Simulation summary

| Compound | System | Method | Remark | Result |
|---|---|---|---|---|
| low-cristobalite SiO2(101) (single-silanol coverage: 4.9 nm⁻²) | band of the Hf-N stretch of N bonded to two C and Hf (mixed with the skeletal bend at N bonded to two C and Hf; the lower in wavenumber of 2 such; one mode per cell) at the reacting site after the step O-H* + HfCp(NMe2)3 → O-Hf(C5H5)(NMe2)2* + HNMe2, 1.6 nm² supercell | r²SCAN+rVV10 | such values missed their lab check in r2SCAN+rVV10; the product may have lower forms | harmonic wavenumber 498 cm-1; harmonic wavenumber with D in place of H 438 cm-1 |
| Si(100)-(2×1), with one H on each dimer atom | band of the skeletal bend at Mo bonded to three N and Si (mixed with the skeletal bend at C bonded to three C and N; the higher in wavenumber of 2 such; 2 modes per cell) at the reacting site after the step Si-H* + Mo(NtBu)2(NMe2)2 → Si-Mo(NtBu)2(NMe2)* + HNMe2, 1.2 nm² cell | DFT (PBEsol) | the product may have lower forms | harmonic wavenumber (intensity-weighted mean) 506 cm-1 |
| NH2/NH-terminated β-Si3N4(10-10) (4.5 NH2 nm⁻², 4.5 NH nm⁻²) | band of the rock of NH2 bonded to Si (the lower in wavenumber of 2 such; 2 modes per cell) at the reacting site after the step N-H* + HfCl4 → N-HfCl3* + HCl, 1.3 nm² supercell | rev-vdW-DF2 | such values missed their lab check in r2SCAN+rVV10; the product may have lower forms; less sure, as it couples to atoms that were held | harmonic wavenumber (intensity-weighted mean) 853 cm-1 |